Calculated properties

Fe3Rh4Cd (Im-3m) / DFT-r2SCAN / magnetization M 1.68 μB per atom
NaBiMgIrO6 (R3) / DFT-HSE06 / magnetization M 0.00 μB per atom
CrNb9O7 (P4/mmm) / DFT-r2SCAN / magnetization M 0.00 μB per atom
K2NiAs2 (Cmcm) / DFT-r2SCAN / magnetization M 0.00 μB per atom